Simulation summary

Calculations on Sn<sub>3</sub>SSe<sub>2</sub> (Cmmm) with GGA-PBE (remark: doubtful: it includes the strain energy of another functional's geometry) yield an energy relative to the I4/mmm order of 1.225 meV/atom. With GGA-PBE, we obtain for La2GaScO6 (P4/mmm) (at 10 GPa) a calculated band gap of 3.0 eV. Calculations on tantalum vanadium oxide (TaVO<sub>4</sub>) (Cmmm) (keeping the TaNbO<sub>4</sub> lattice) with r2SCAN+rVV10 yield a net magnetic moment of 0.3 μB per atom. Calculations on GeSi9 (Cm) (+2% uniaxial strain along [010]) with GGA-PBEsol yield an energy relative to the unstrained cell of 3.884 meV/atom and a uniaxial stress, positive in tension of 3.027 GPa. Calculations on MgPtZn intermetallic (Imma) with GGA-PBEsol yield a volume of 16 Å³ per atom. With optB88-vdW, we obtain for BaCaAl7Ga (P2) a density of states within about 0.2 eV of the Fermi level of 0.245 states/eV per atom. Calculations on Ir<sub>3</sub>Co<sub>7</sub> intermetallic (P3m1) (pressure: 10 GPa) with PET-OMat-S (machine-learned potential) yield a volume of 12 Å³ per atom. With MACE-MPA-0+D3(BJ) (machine-learned potential), we obtain for 2H-BaMnO<sub>3</sub> (P6<sub>3</sub>/mmc) an energy relative to the P63mc structure of 0.41 meV/atom. Experimentally, unstrained CuCl (F-43m) has a band gap of 3.4 eV (0 K). Calculations on zinc-blende CuCl (+1.5% biaxial (110) strain at constant perpendicular cell length) with PBE+D3(BJ) yield a calculated band gap of 0.5 eV. Calculations on europium niobium oxide (EuNb<sub>2</sub>O<sub>6</sub>) (P4/mmm) (+2% [001] uniaxial strain) with GGA-PBEsol yield a net magnetic moment of 0.7 μB per atom. Calculations on zirconium aluminum nitride (ZrAlN<sub>2</sub>) (P-3m1) with GGA-PBE yield a density of states within about 0.2 eV of the Fermi level of 0.248 states/eV per atom. With PET-OMat-S (machine-learned potential), we obtain for Zn<sub>6</sub>S<sub>3</sub>SeTe<sub>2</sub> (P3m1) a bulk modulus of 54 GPa.